{"formula": "aluminium sulphide (Al₂S₃)", "sg": "C2/m", "xc": "r2SCAN", "electron effective mass at 3° from the normal to the bc plane [m_e]": 0.35, "conduction-band effective mass at 3° from the c axis [m_e]": 0.93, "me* along b [m_e]": 1.1}
{"formula": "USnTe", "sg": "P4/nmm", "xc": "r2SCAN+rVV10", "real part of the dielectric constant at a wavelength of 633 nm": 3.4, "ε2 at 633 nm": 9.7}